Crystal	Space group	Functional	Atomic volume [Å³ per atom]
LaSSbSr	R3m, No. 160	PBEsol	30